With r2SCAN+rVV10, we obtain for the (100) surface of Y5Sb4S [I4/m] (ending in YS over YSb) a work function of 2.78 eV.